Computed values

Formula  Space group  System  Functional  Remark  Defect formation energy [eV]
Ru<sub>2</sub>CoPtAl<sub>4</sub>  Cmmm  Vac<sub>Co</sub><sup>0</sup> center, 32-atom supercell, elemental reference states  PET-OMat-S (machine-learned potential)  -  1.27
W<sub>2</sub>S<sub>3</sub>Se  Pc  W<sub>i</sub><sup>0</sup> center, 48-atom supercell, elemental reference states  HSE06+D3(BJ)  doubtful: it includes the strain energy of another functional's geometry  5.13